Simulation summary

Compound & Symmetry & Method & Hole mass (harmonic mean over directions) [m_e] \\
\hline
BaNaN & No. 107 & r²SCAN & 0.621 \\